NaCl-type InTe(111)/tetragonal BaCu2O2(100) interface
functional: r²SCAN+rVV10
remark: this method failed a lab check: work of separation
work of separation: 0.72 J/m²